Computed values

N$_{5}$Ti$_{4}$ [Cmcm] by GGA-PBEsol -> elastic shear modulus 161 GPa, elastic modulus 396 GPa